LC-ωPBE+SOC predicts that Cs4In2S5 (space group P-1) has a theoretical widest gap near the Fermi level of 8.345 eV and a theoretical gap between filled and empty levels of 8.345 eV. PBEsol+U predicts that a TiGeO4(001) slab (space group P21/c) (7.4 Å thick film) has an electron affinity of 4.23 eV. DFT (r2SCAN) predicts that a neutral Zr-on-Pd antisite (site 2 of 5) in Sc3ZrPd12 (space group P4/mmm) (32-atom cell) has a mean outward shift of the defect site's first shell of neighbours of 0.021 Å and a largest shift of a host atom of 0.062 Å. AM05 gives a neutral Y vacancy in Y2Sc4InN7 (space group C2/m) (42-atom cell, from the pure elements) (remark: doubtful: it includes the strain energy of another functional's geometry) a formation energy of 8.82 eV. HSEsol gives a BeZn3Se4(100) slab (space group I-42m) (8.3 Å thick film) a theoretical smallest direct gap of 1.863 eV. r2SCAN+rVV10 gives a L21 ScNi2Ga(110) slab (8.4 Å thick film) a work function of 3.90 eV. hybrid DFT (HSE06) predicts that the (110) surface of ZrIrCoZn (space group F-43m) (4.3 Å film) has a density of states within about 0.2 eV of the Fermi level of 0.472 states/eV per atom. hybrid DFT (HSE06) predicts that neutral interstitial S in CuBiHfS4 (space group Imma) (periodic cell with 28 atoms) has a theoretical widest gap near the Fermi level of 1.257 eV and a theoretical gap between filled and empty levels of 1.257 eV. hybrid DFT (HSE06) predicts that CuCdAlTe3 (space group Cm) has a shortest distance between two atoms of 2.584 Å. PET-OMAD-S (machine-learned potential) predicts that Sc3PdAl3Si2 (space group P-62m) has a formation energy of -0.83 eV per atom. DFT (LDA) predicts that an YTi2Ga2(100) slab (space group I4/mmm) (4.0 Å thick film) has a work function of 3.86 eV. BEEF-vdW predicts that the (001) surface of GdVO4 (space group I41/a) (5.6 Å film) has a largest spin moment on one atom of 6.755 μB. DFT-PBEsol predicts that W4CoCuAl10 (space group P4/mmm) has a bulk modulus of 166 GPa. hybrid DFT (HSE06) predicts that a Co-on-Sn substitution in ilmenite-type CaSnO3 (substitution level 1/8) has a lattice constant a of 5.467 Å, a lattice constant c of 15.27 Å, a mean distance from the doped site to its 6 nearest neighbours of 1.998 Å and a change in volume per atom of -1.304 %. DFT (r2SCAN) predicts that neutral antisite Rh on the Cu sublattice (site 2 of 3) in Rh3Cu5 (space group R-3m) (periodic cell with 32 atoms) has a density of states within about 0.4 eV of the Fermi level of 0.943 states/eV per atom. DFT (r2SCAN) gives a (11-20)-cut slab of CsReCl6 (approximately 14 Å thick, indexed in the ordered unit cell, with Br on the outermost Cl sites) a net magnetic moment of 0.25 μB per atom. rVV10 gives a neutral Hf vacancy in HfSn2S3Se3 (space group R3) (36-atom cell) (remark: doubtful: the moment doesn't fit the electron count, so bands are partly filled on this k-mesh) a net spin moment of the cell of 2.962 μB and a largest spin moment on one atom of 0.444 μB. DFT-PBEsol predicts that Ir2RhCo3 (space group P3m1) (remark: without LO-TO splitting) has a highest zone-center phonon frequency of 278 cm⁻¹. DFT (LDA) predicts that neutral antisite Te on the Sb sublattice (next to 2 Se and 4 Te) in a sheet of Sb2SeTe2 (periodic cell with 20 atoms) (remark: doubtful) has a net spin moment of the cell of 0.000 μB and a largest spin moment on one atom of 0.000 μB. DFT (r2SCAN) gives Zn4S2SeTe (space group P-4m2) a lattice constant a of 4.001 Å and a lattice constant c of 11.22 Å. rVV10 predicts that the neutral Zr vacancy (next to 2 S and 4 Se) in HfZrSSe3 (space group P2/m) (24-atom host supercell, chemical potentials taken from the elemental phases) has a formation energy of 6.82 eV. hybrid DFT (HSE06) gives a Fe4Co3(0001) slab (space group R-3m) (5.7 Å thick film) (remark: doubtful) a spin polarisation near the Fermi level of -17.31 %. DFT-PBEsol gives a Cs2KI3(11-20) slab (space group P-3m1) (10.5 Å thick film) a theoretical smallest direct gap of 3.574 eV. PET-OMat-S+D3(BJ) (machine-learned potential) gives Ge6As4SbP (space group Cm) a volume of 22.9 Å³ per atom. DFT-PBEsol predicts that TiCoSi (space group P21/m) has a formation energy of -0.87 eV per atom. DFT (r2SCAN) gives a neutral Ge vacancy in Pd6Ge2S (space group P31m) (27-atom cell) a density of states within about 0.4 eV of the Fermi level of 0.328 states/eV per atom. DFT-PBEsol gives an IrSbAs(001) slab (space group P21/c) (8.8 Å thick film) a theoretical band gap of 0.00 eV. Measurements on bulk IrSbAs (phase not stated) find a band gap of 0.4 eV (ceramic, approximate thermal gap, sintered sample, data up to 800 K, resistivity versus temperature). hybrid DFT (HSE06) predicts that the (10-11) surface of HfCu2 (space group P6/mmm) (20.1 Å film) has a theoretical band gap of 0.00 eV. r2SCAN-L gives Si substituting for Al in SrGa3Al4 (space group P4/mmm) (1 in 16) a density of states within about 0.4 eV of the Fermi level of 0.268 states/eV per atom. DFT (r2SCAN) predicts that FeSnPb2O6 (space group R3) has a density of states within about 0.4 eV of the Fermi level of 0.214 states/eV per atom, a spin polarisation near the Fermi level of 98.84 % and a largest spin moment on one atom of 3.459 μB. HISS predicts that a (0001) film of Ta2Nb5 (about 13 Å thick ({111} on the underlying cubic axes)) has a theoretical band gap of 0.00 eV. DFT-PBEsol predicts that an AuInSb(110) slab (space group F-43m) (9.4 Å thick film) has a surface energy of 0.49 J/m².